Calculated properties

rev-vdW-DF2 predicts that the reaction SiCl2CH3* → CH3* + SiCl2* on Ni/Si-terminated NiSi(111) (remark: not checked against measurements) has a reaction energy (each species adsorbed separately) of -0.43 eV.

optB88-vdW//rev-vdW-DF2 predicts that SiHF(a) → SiF(a) + H(a) on the Ir(211) facet (remark: not checked against measurements) has a reaction energy (each species adsorbed separately) of -1.44 eV.

RPBE//r2SCAN+rVV10 gives the reaction acetone → C3H5O* + H* (by C-H scission, with the H going to the surface's N) on bare TiN(100) (1.16 nm² cell) (remark: not checked against measurements) a reaction energy (from the separated reactants to the adsorbed products, with the surface annealed) of 0.53 eV.

optB88-vdW//rev-vdW-DF2 predicts that the reaction Hf(Cp)* → Hf(cyclo[CCHCHCHCH])* + H* on Si-terminated HfSi(210) (axes b < c < a) (remark: this method puts whole depositions too far uphill) has a reaction energy (each species adsorbed separately) of 0.44 eV.

rev-vdW-DF2 predicts that the surface reaction CH2C(O)CHC(C)O_ads → CH2C(CH)O_ads + CCO_ads over Ru(0001) (remark: not checked against measurements) has a reaction energy (each species adsorbed separately) of 0.13 eV.

rev-vdW-DF2//r2SCAN+rVV10 gives the reaction Hf(NMe2)4 → Hf(NMe2)3* + NMe2* (Hf(NMe2)4 = tetrakis(dimethylamido)hafnium) at a full inhibitor layer of bis(dimethylamino)dimethylsilane (bound by SiMe2(NMe2)2 + H* → SiC4H12N* + C2H7N; 1.4 per nm²) on Cu2O(100) model of the Cu native oxide, with 5.6 bridging OH sites per nm² (surface cell area 1.43 nm²) (remark: not checked against measurements; in the adsorbed product the ligand only bridges to the surface) a reaction energy (from the separated reactants to the adsorbed products) of 1.02 eV.

ωB97M-V//r2SCAN+rVV10 predicts that the reaction N-H* + HfCl4 → N-HfCl3* + HCl at a full inhibitor layer of acetylacetone (enol) (bound by Hacac + NH2* → C5H7O2* + NH3; 3.4 per nm²), less one molecule per cell, on a-Si3N4 with 4.3 NH2/nm² and 4.3 NH/nm² (surface cell area 1.16 nm²) (remark: not checked against measurements; its edge-sharing tetrahedra may be unusually reactive; one patch of a glass that a learned potential made; the separated products may be too high; the slab has a lower form) has a reaction energy (from the separated reactants to the separated products) of 0.29 eV.

optB88-vdW//r2SCAN+rVV10 gives the reaction O-H* + HfCp(OMe)3 → O-Hf(OMe)3* + CpH (HfCp(OMe)3 = (cyclopentadienyl)trimethoxohafnium) on model of the native oxide film on cobalt, wurtzite CoO(0001) with bridging OH at a surface density of 5.7 nm⁻² (surface cell area 1.40 nm²) (remark: not checked against measurements; other bonds change too; this method nearly closes the oxide's gap) a reaction energy (from the separated reactants to the adsorbed products) of -2.28 eV, a reaction energy (from the separated reactants to the separated products) of -1.73 eV and a desorption energy of the gaseous product of 0.55 eV.

RPBE//rev-vdW-DF2 gives the dissociation of adsorbed Ta(NH2)(HI)I3 to adsorbed Ta(NH2)I3 and HI on N-terminated ε-TaN(10-11) (remark: this method puts whole depositions too far uphill) a reaction energy (each species adsorbed separately) of -0.90 eV.

RPBE//rev-vdW-DF2 predicts that the reaction AlH3Cl* + NiCl* → AlH2Cl* + NiHCl* on the Al/Ni-terminated NiAl(110) surface (remark: this method puts whole depositions too far uphill) has a reaction energy (each species adsorbed separately) of -0.23 eV.

PBE0-D3(BJ) on r2SCAN+rVV10 geometries predicts that the reaction Si-H + CH3OH → Si-OCH3 + H2 of one molecule with one Si-H bond in non-crystalline SiCN hydrogenated to 39 at.% H (cell formula Si36N22C28H54) (one site selected for low TS energy, d(Si–H) = 1.49 Å, attacked Si with 1 H, 2 N and 1 C neighbors, leaving H with 1 Si) (remark: the same calculation in r2SCAN+rVV10 missed its lab check on reaction energies; the glass is a bond-switching model) has a reaction energy (from the free gas and the empty glass, with the by-product removed to the gas, negative if favourable) of -0.97 eV.

ωB97M-V//r2SCAN+rVV10 predicts that the reaction O-H* + IMe → O* and (IMe·H)* (IMe = 1,3-dimethylimidazol-2-ylidene) on amorphous Al2O3 with 7.2 OH per nm² (1.11 nm² cell) (remark: not checked against measurements; one patch of a glass that a learned potential made; the slab has a lower form) has a reaction energy (from the separated reactants to the adsorbed products) of -1.77 eV.

r2SCAN+rVV10//rev-vdW-DF2 predicts that dissociation of adsorbed CH3CH2CH2CH into CH3CH2CH2C* and H* on Si-terminated C54 TiSi2(111) (remark: not checked against measurements) has a reaction energy (each species adsorbed separately) of 0.10 eV.

r2SCAN+rVV10//rev-vdW-DF2 predicts that the reaction HCl* → Cl* + H* on Si-terminated tetragonal MoSi2(112) precovered with 3.2 Cl per nm² (supercell area of 1.24 nm²) (remark: not checked against measurements) has a reaction energy (each species adsorbed separately) of -1.19 eV.

r2SCAN+rVV10//rev-vdW-DF2 predicts that WOCl3(a) → WCl3(a) + O(a) on the W(110) facet (remark: this method puts whole depositions too far uphill) has a reaction energy (each species adsorbed separately) of -0.46 eV.

r2SCAN+rVV10//rev-vdW-DF2 gives the reaction MoO2(CH3)Br* + H* → MoO2Br* + CH4* on the Mo(111) surface (remark: this method puts whole depositions too far uphill) a reaction energy (each species adsorbed separately) of 0.12 eV.

rev-vdW-DF2 predicts that PF2O(a) → PF2(a) + O(a) on the Rh(111) facet (remark: not checked against measurements) has a reaction energy (each species adsorbed separately) of 0.24 eV.

RPBE//rev-vdW-DF2 gives surface decomposition of TaBr3* to TaBr2* + Br* on the Si termination of TaSi2(10-12) (remark: this method puts whole depositions too far uphill; the surface itself rearranges) a reaction energy (each species adsorbed separately) of -0.17 eV.

rev-vdW-DF2 predicts that scission of surface-bound CHC into surface-bound CH and a carbon adatom on the Si termination of Mo5Si3(110) (remark: not checked against measurements) has a reaction energy (each species adsorbed separately) of 0.31 eV.

HSE06-D3(BJ)//r2SCAN+rVV10 gives the reaction [C4H7O2]* + Mo(CO)6 → [C4H7O2]Mo(CO)5* + CO at a full inhibitor layer of butanoic acid (bound by nPrCOOH + OH* → C4H7O2* + H2O; 3.4 per nm²) on amorphous SiO2 with 4.1 OH per 100 Å² of surface (surface cell area 1.45 nm²) (remark: not checked against measurements; one patch of a glass that a learned potential made; the separated products may be too high; the slab has a lower form) a reaction energy (from the separated reactants to the separated products) of 0.30 eV.

rev-vdW-DF2 gives the formation of adsorbed Cp and H from adsorbed cyclopentadiene on the NbSi2(10-12) slab terminated by silicon (remark: not checked against measurements) a reaction energy (each species adsorbed separately) of 0.03 eV.

rev-vdW-DF2 on r2SCAN+rVV10 geometries gives the reaction Hf-O + HCl → Hf-Cl + H-O of one molecule with one Hf-O bond in HfO2 with an amorphous structure (for one 2.12 Å bond chosen as representative, with 6 O around the Hf under attack and 4 Hf around the leaving O, at 89°, 102° and 137° to the bond) (remark: the same calculation in r2SCAN+rVV10 missed its lab check on reaction energies; a learned potential made the glass; other bonds change too; the search is unsure in glasses with a metal; the molecule falls apart with no barrier) a reaction energy (from the free gas and the empty glass, negative if favourable) of 1.80 eV.

r2SCAN+rVV10 gives the reaction 2 As (top layer) → As2(g) + a dimer vacancy (desorption of a group V dimer) at the two atoms of one dimer (bare As and bare As) on clean AlAs(001) beta2(2x4) (for a top dimer in a 2.57 nm² periodic cell) (remark: not checked against measurements; for the first to leave a perfect terrace) a reaction energy (to the separated products) of 4.27 eV.

r2SCAN+rVV10//rev-vdW-DF2 gives the elementary step Al(C2H5)2* + TaCl5* → Al(C2H5)2Cl* + TaCl4* on Al-terminated Al3Ta(110) (remark: this method puts whole depositions too far uphill; the program warned about an electronic state) a reaction energy (each species adsorbed separately) of -1.44 eV.